Sr_i in a-Si:H ([H] = 10 at.%) (charge 0, mean over cells' lowest sites) was studied in r2SCAN (remark: this method missed its lab check; a learned potential made the glass), where its distance from Sr to its nearest neighbor equals 2.60 angstrom.